| compound | space group | method | result |
|---|---|---|---|
| L21 TbAg2In | - | r²SCAN | unscreened plasma energy of free electrons 4.87 eV; lowest plasmon 11.78 eV; sunlight absorbed by an opaque piece 44 %; daylight through a 10 nm film 24 %; mean interband ε2 from 800 to 2500 nm 20 |
| tetragonal RhPtAl | I4mm | r²SCAN | unscreened plasma energy of free electrons 6.21 eV; least unscreened plasma energy over polarisations 5.43 eV; lowest plasmon 17.66 eV; plasmonic quality −ε1/ε2 at 633 nm 0.31; sunlight absorbed by an opaque piece 36 %; daylight through a 10 nm film 27 % |
| tetragonal MoFe2GaN | P4/mmm | r²SCAN | unscreened plasma energy of free electrons 3.43 eV; least unscreened plasma energy over polarisations 2.99 eV; lowest plasmon 20.85 eV; sunlight absorbed by an opaque piece 45 %; daylight through a 10 nm film 21 %; width of hyperbolic range 0.00 eV |
| orthorhombic Ti2Ta3B6 | Cmmm | r²SCAN | unscreened plasma energy of free electrons 3.79 eV; least unscreened plasma energy over polarisations 3.17 eV; lowest plasmon 22.63 eV; sunlight absorbed by an opaque piece 45 %; daylight through a 10 nm film 26 %; width of hyperbolic range 0.00 eV |
| cubic Ag2Ru2O7 | Fd-3m | r²SCAN | unscreened plasma energy of free electrons 1.81 eV; plasmonic quality −ε1/ε2 at 633 nm 0.08; sunlight absorbed by an opaque piece 52 %; daylight through a 10 nm film 42 %; mean interband ε2 from 800 to 2500 nm 25 |
| tetragonal La2Rh4SnAs3 | P-4m2 | r²SCAN | unscreened plasma energy of free electrons 3.44 eV; least unscreened plasma energy over polarisations 2.78 eV; lowest plasmon 14.22 eV; plasmonic quality −ε1/ε2 at 633 nm 0.00; sunlight absorbed by an opaque piece 47 %; daylight through a 10 nm film 33 % |
| Sr3Fe2GaO9 | P-3m1 | r2SCAN+U | unscreened plasma energy of free electrons 1.77 eV; least unscreened plasma energy over polarisations 1.51 eV; lowest plasmon 4.28 eV; width of clear window above plasmon 0.00 eV; sunlight absorbed by an opaque piece 66 %; daylight through a 10 nm film 65 % |
| orthorhombic BaMg | Imma | r²SCAN | unscreened plasma energy of free electrons 3.38 eV; least unscreened plasma energy over polarisations 3.01 eV; lowest plasmon 7.97 eV; plasmonic quality −ε1/ε2 at 633 nm 0.29; sunlight absorbed by an opaque piece 41 %; daylight through a 10 nm film 39 % |
| tetragonal CaScAu2 | P4/mmm | r²SCAN | unscreened plasma energy of free electrons 6.10 eV; least unscreened plasma energy over polarisations 5.78 eV; lowest plasmon 2.03 eV; width of clear window above plasmon 0.00 eV; plasmonic quality −ε1/ε2 at 633 nm 0.60; sunlight absorbed by an opaque piece 37 % |
| tetragonal La2MgPd3Si4 | P-4m2 | r²SCAN | unscreened plasma energy of free electrons 4.44 eV; least unscreened plasma energy over polarisations 2.77 eV; lowest plasmon 14.62 eV; plasmonic quality −ε1/ε2 at 633 nm 0.01; sunlight absorbed by an opaque piece 45 %; daylight through a 10 nm film 33 % |
| orthorhombic Cu3Al | Immm | r²SCAN | unscreened plasma energy of free electrons 8.62 eV; least unscreened plasma energy over polarisations 8.16 eV; lowest plasmon 17.91 eV; plasmonic quality −ε1/ε2 at 633 nm 3.8; sunlight absorbed by an opaque piece 22 %; daylight through a 10 nm film 53 % |
| Ru2Te3Se | Pm | r2SCAN+rVV10 | unscreened plasma energy of free electrons 1.57 eV; least unscreened plasma energy over polarisations 1.43 eV; lowest plasmon 20.10 eV; sunlight absorbed by an opaque piece 51 %; daylight through a 10 nm film 24 %; width of hyperbolic range 0.00 eV |
| Pd5InP | P4/mmm | r²SCAN | unscreened plasma energy of free electrons 3.42 eV; least unscreened plasma energy over polarisations 3.18 eV; plasmonic quality −ε1/ε2 at 633 nm 0.22; sunlight absorbed by an opaque piece 38 %; daylight through a 10 nm film 19 %; width of hyperbolic range 0.00 eV |
| orthorhombic La3Ni2Rh2Ge4 | Immm | r²SCAN | unscreened plasma energy of free electrons 3.48 eV; least unscreened plasma energy over polarisations 2.26 eV; lowest plasmon 14.52 eV; plasmonic quality −ε1/ε2 at 633 nm 0.03; sunlight absorbed by an opaque piece 44 %; daylight through a 10 nm film 33 % |
| rhombohedral AgTe2Se | R3m | r2SCAN+rVV10 | unscreened plasma energy of free electrons 6.39 eV; least unscreened plasma energy over polarisations 6.02 eV; lowest plasmon 6.44 eV; plasmonic quality −ε1/ε2 at 633 nm 1.4; sunlight absorbed by an opaque piece 20 %; daylight through a 10 nm film 16 % |
| rhombohedral Ca3Pt7Zn2 | R-3m | r²SCAN | unscreened plasma energy of free electrons 3.21 eV; least unscreened plasma energy over polarisations 2.34 eV; lowest plasmon 11.62 eV; plasmonic quality −ε1/ε2 at 633 nm 0.26; sunlight absorbed by an opaque piece 38 %; daylight through a 10 nm film 23 % |
| tetragonal Ba2Pd4As3P | P-4m2 | r²SCAN | unscreened plasma energy of free electrons 3.94 eV; least unscreened plasma energy over polarisations 1.33 eV; lowest plasmon 12.68 eV; plasmonic quality −ε1/ε2 at 633 nm 0.71; sunlight absorbed by an opaque piece 43 %; daylight through a 10 nm film 56 % |
| orthorhombic Ag3Au2Zn3 | Pmmm | r²SCAN | unscreened plasma energy of free electrons 8.61 eV; least unscreened plasma energy over polarisations 8.53 eV; plasmonic quality −ε1/ε2 at 633 nm 1.9; sunlight absorbed by an opaque piece 15 %; daylight through a 10 nm film 32 %; width of hyperbolic range 0.00 eV |
| monoclinic TaPt3 | P21/m | r²SCAN | unscreened plasma energy of free electrons 2.68 eV; least unscreened plasma energy over polarisations 2.05 eV; sunlight absorbed by an opaque piece 45 %; daylight through a 10 nm film 18 %; width of hyperbolic range 0.00 eV; mean interband ε2 from 800 to 2500 nm 35 |
| B1 ErAs | - | r²SCAN | unscreened plasma energy of free electrons 2.03 eV; lowest plasmon 11.52 eV; sunlight absorbed by an opaque piece 63 %; daylight through a 10 nm film 40 %; mean interband ε2 from 800 to 2500 nm 5.8 |
| orthorhombic Li6CdTl5 | Immm | r²SCAN | unscreened plasma energy of free electrons 7.50 eV; least unscreened plasma energy over polarisations 7.29 eV; lowest plasmon 10.21 eV; plasmonic quality −ε1/ε2 at 633 nm 3.3; sunlight absorbed by an opaque piece 12 %; daylight through a 10 nm film 32 % |
| Sr2Pd4GaSb3 | P-4m2 | r²SCAN | unscreened plasma energy of free electrons 4.66 eV; least unscreened plasma energy over polarisations 3.77 eV; lowest plasmon 12.45 eV; plasmonic quality −ε1/ε2 at 633 nm 0.65; sunlight absorbed by an opaque piece 38 %; daylight through a 10 nm film 49 % |
| Y6C2PS3 | C2/m | r²SCAN | unscreened plasma energy of free electrons 3.20 eV; least unscreened plasma energy over polarisations 2.99 eV; lowest plasmon 1.11 eV; width of clear window above plasmon 0.43 eV; sunlight absorbed by an opaque piece 67 %; daylight through a 10 nm film 52 % |
| CoRuP | F-43m | r²SCAN | unscreened plasma energy of free electrons 5.12 eV; lowest plasmon 22.19 eV; plasmonic quality −ε1/ε2 at 633 nm 0.26; sunlight absorbed by an opaque piece 36 %; daylight through a 10 nm film 30 %; mean interband ε2 from 800 to 2500 nm 37 |
| hexagonal Ba2Ni | P63mc | r2SCAN+rVV10 | unscreened plasma energy of free electrons 2.29 eV; lowest plasmon 5.68 eV; plasmonic quality −ε1/ε2 at 633 nm 0.05; sunlight absorbed by an opaque piece 48 %; daylight through a 10 nm film 34 %; width of hyperbolic range 0.00 eV |
| orthorhombic Pt5Ga3 | Pbam | r²SCAN | unscreened plasma energy of free electrons 3.87 eV; least unscreened plasma energy over polarisations 3.27 eV; lowest plasmon 18.10 eV; plasmonic quality −ε1/ε2 at 633 nm 0.20; sunlight absorbed by an opaque piece 41 %; daylight through a 10 nm film 20 % |
| tetragonal RhPd2In3 | P4/mmm | r²SCAN | unscreened plasma energy of free electrons 6.19 eV; least unscreened plasma energy over polarisations 5.95 eV; lowest plasmon 11.86 eV; plasmonic quality −ε1/ε2 at 633 nm 0.44; sunlight absorbed by an opaque piece 36 %; daylight through a 10 nm film 45 % |
| rhombohedral Ca3Mg7Al2 | R-3m | r²SCAN | unscreened plasma energy of free electrons 3.74 eV; least unscreened plasma energy over polarisations 3.39 eV; lowest plasmon 10.84 eV; plasmonic quality −ε1/ε2 at 633 nm 0.93; sunlight absorbed by an opaque piece 24 %; daylight through a 10 nm film 29 % |
| rhombohedral Cs2PaTe3O12 | R-3m | r²SCAN | unscreened plasma energy of free electrons 2.01 eV; least unscreened plasma energy over polarisations 0.37 eV; lowest plasmon 1.23 eV; interband onset 3.15 eV; width of clear window above plasmon 1.92 eV; sunlight absorbed by an opaque piece 80 % |
| orthorhombic Ti3V2B6 | Cmmm | r²SCAN | unscreened plasma energy of free electrons 4.07 eV; least unscreened plasma energy over polarisations 3.32 eV; lowest plasmon 22.41 eV; sunlight absorbed by an opaque piece 47 %; daylight through a 10 nm film 22 %; width of hyperbolic range 0.00 eV |
| Ni8SiP2 | Immm | r²SCAN | unscreened plasma energy of free electrons 3.29 eV; least unscreened plasma energy over polarisations 2.65 eV; lowest plasmon 20.61 eV; plasmonic quality −ε1/ε2 at 633 nm 0.42; sunlight absorbed by an opaque piece 40 %; daylight through a 10 nm film 28 % |
| cubic Nb3Fe | Pm-3n | r²SCAN | unscreened plasma energy of free electrons 2.29 eV; lowest plasmon 10.16 eV; plasmonic quality −ε1/ε2 at 633 nm 0.46; sunlight absorbed by an opaque piece 30 %; daylight through a 10 nm film 15 %; mean interband ε2 from 800 to 2500 nm 85 |